Calculated properties

Ba2RuN3 (Cmce)
functional: r²SCAN
n(Ba 5p) per atom summed over filled states: 5.9
band center ε_5p − E_F of occupied Ba states: -13.48 eV
n(Ru 4d) per atom summed over filled states: 6.0
band center ε_4d − E_F of occupied Ru states: -4.81 eV
n(N 2p) per atom summed over filled states: 4.2
band center ε_2p − E_F of occupied N states: -3.79 eV

ThPuH5 (P4/mmm)
functional: HSE
calculated bandgap: 0.00 eV

RbLa2Ti2TaO10 (P4mm)
functional: r²SCAN
E_f: -3.37 eV/atom

F4 Sn1 Zn1 (#1)
functional: r²SCAN
⟨V_Bader⟩(Zn): 8.8 Å³
⟨V_Bader⟩(Sn): 22.5 Å³
⟨V_Bader⟩(F): 14.0 Å³

Mg1 Pt1 Zn2 (#139)
functional: r²SCAN
400–700 nm absorption cross section per volume of a sphere in water in the small-particle limit: 14 μm²/μm³
700–1350 nm absorption cross section per volume of a sphere in water in the small-particle limit: 6.6 μm²/μm³

L11 PtCu
functional: r²SCAN
plasma frequency ω_p: 7.23 eV
rms band velocity at the Fermi level: 8.59 ×10⁵ m/s
ρ_0 × λ: 8.25 ×10⁻¹⁶ Ω m²
minimum plasma frequency: 5.06 eV
largest principal plasma frequency: 8.10 eV
electrical resistivity times electron mean free path (ρ·λ) for transport along the best axis: 6.69 ×10⁻¹⁶ Ω m²

LaY4Au5 (P4/mmm)
functional: r²SCAN
g(E_F): 0.57 per eV per atom

Cu1 Mg5 O6 (#12)
functional: r²SCAN
average copper spin moment with its induced spin polarisation included: 1 μ_B

Cl4 Np1 Rb1 (#15)
functional: HSE
calculated E_g^dir: 1.53 eV

alpha-hexacelsian (barium aluminum silicate)
functional: r²SCAN
hydrostatic pressure coefficient of the energy gap: 36.3 meV/GPa
calculated derivative of the band gap with respect to ln V: -3.15 eV
calculated rate of change of the minimum vertical gap with the natural logarithm of volume: -3.19 eV
B: 86.7 GPa

Hg1 I1 Te1 (#12)
functional: r2SCAN+rVV10
electron effective mass: 0.20 m0

Ga1 Ir2 Mg1 (#225)
functional: r²SCAN
calculated band gap with SOC: 0.00 eV

Au4 Co1 Sc5 (#123)
functional: r²SCAN
closest Sc–Co contact distance: 2.79 Å
closest Sc–Au contact distance: 2.92 Å

ScIrGa4Al (P4/mmm)
functional: r²SCAN
closest Ir–Ga contact distance: 2.52 Å
closest Ga–Al contact distance: 2.87 Å
closest Sc–Ga contact distance: 2.87 Å

barium fluosilicate (#166)
functional: r²SCAN
VB1–VB2 splitting: 0.44 eV

Fe5 Ir1 Ni2 (#139)
functional: r²SCAN
plasma frequency ω_p: 5.32 eV
rms band velocity at the Fermi level: 4.19 ×10⁵ m/s
ρ_0 × λ: 10.1 ×10⁻¹⁶ Ω m²
minimum plasma frequency: 5.18 eV
largest principal plasma frequency: 5.60 eV
electrical resistivity times electron mean free path (ρ·λ) for transport along the best axis: 9.97 ×10⁻¹⁶ Ω m²

Co1 In1 Mn1 Ni1 (#216)
functional: r²SCAN
CIE 1976 lightness: 78
CIE 1976 a* coordinate: 1
b*: 12
C*: 12

Ba2 Bi3 Pd4 Sb1 (#115)
functional: r2SCAN+rVV10
400–700 nm absorption cross section per volume of a sphere in water in the small-particle limit: 25 μm²/μm³
700–1350 nm absorption cross section per volume of a sphere in water in the small-particle limit: 7.5 μm²/μm³

Ge1 O6 Sc1 Ta1 (#102)
functional: r²SCAN
hydrostatic pressure coefficient of the energy gap: 5.3 meV/GPa
calculated derivative of the band gap with respect to ln V: -1.18 eV
calculated rate of change of the minimum vertical gap with the natural logarithm of volume: -1.18 eV
B: 222 GPa

La2 O6 Pu1 Rb3 (#12)
functional: r2SCAN+U
mean Bader effective charge Q_B of Rb: 0.80 e
mean Bader effective charge Q_B of La: 2.04 e
mean Bader effective charge Q_B of Pu: 2.02 e
mean Bader effective charge Q_B of O: -1.42 e

Y5IrCu4 (P4/mmm)
functional: r²SCAN
400–700 nm absorption cross section per volume of a sphere in water in the small-particle limit: 27 μm²/μm³
700–1350 nm absorption cross section per volume of a sphere in water in the small-particle limit: 7.4 μm²/μm³

Ca2 S3 Sc1 (#164)
functional: r²SCAN
E_f: -2.31 eV/atom

Ca1 S8 Y6 (#225)
functional: r²SCAN
modulus of rigidity: 53.0 GPa
Young's modulus of elasticity: 131 GPa
Poisson's ratio: 0.24
theoretical density: 4.09 g/cm³
B: 84.3 GPa
Ranganathan–Ostoja-Starzewski anisotropy index: 0.95

Ca2 Pd6 Sn1 (#12)
functional: r²SCAN
zz component of the Ca electric-field-gradient tensor in its principal axis system: 1.06 ×10²¹ V/m²
η of the EFG at Ca: 0.11
magnitude of the Ca quadrupole coupling constant: 1.05 MHz
highest-frequency Ca NQR line: 0.225 MHz
zz component of the Sn electric-field-gradient tensor in its principal axis system: -15.3 ×10²¹ V/m²
η of the EFG at Sn: 0.13

Al2 Au1 Ca1 Pt1 (#129)
functional: r²SCAN
unscreened Drude plasma frequency ħω_p: 5.17 eV
lowest unscreened intraband plasma energy over electric-field directions: 4.10 eV
lowest volume plasmon energy E_p: 12.22 eV
localized surface plasmon resonance quality factor −ε_1/ε_2 at 633 nm: 1.2
solar absorptance at zero transmittance: 26 %
daylight transmission at 10 nm thickness: 33 %

As1 Au14 Pd1 (#38)
functional: r²SCAN
closest Au–Au contact distance: 2.84 Å
closest Pd–As contact distance: 2.86 Å

Cs1 Ga1 Pb1 Te3 (#63)
functional: r2SCAN+rVV10
zz component of the Cs electric-field-gradient tensor in its principal axis system: 2.88 ×10²¹ V/m²
η of the EFG at Cs: 0.29
magnitude of the Cs quadrupole coupling constant: 0.239 MHz
highest-frequency Cs NQR line: 0.051 MHz
zz component of the Pb electric-field-gradient tensor in its principal axis system: 6.23 ×10²¹ V/m²
η of the EFG at Pb: 0.13

Ag1 Ba1 In1 Pt1 (#160)
functional: r²SCAN
zz component of the In electric-field-gradient tensor in its principal axis system: 21.2 ×10²¹ V/m²
η of the EFG at In: 0.00
magnitude of the In quadrupole coupling constant: 395 MHz
highest-frequency In NQR line: 65.8 MHz

AuGe2 (Pnnm)
functional: r²SCAN
elastic constant C44: 23.3 GPa
elastic constant C55: 63.3 GPa
elastic constant C66: 52.9 GPa

Au1 F5 Na1 (#2)
functional: HSE
calculated E_g^dir: 3.66 eV
calculated band gap with SOC: 3.42 eV
calculated smallest direct gap including spin–orbit coupling (SOC): 3.48 eV

B1 La1 Pd1 Pt3 (#191)
functional: r²SCAN
CIE 1976 lightness: 80
CIE 1976 a* coordinate: 0.00
b*: 1
C*: 1

B2 Ir5 Mg2 Sn1 (#127)
functional: r²SCAN
n(B 2p) per atom summed over filled states: 2.6
band center ε_2p − E_F of occupied B states: -5.48 eV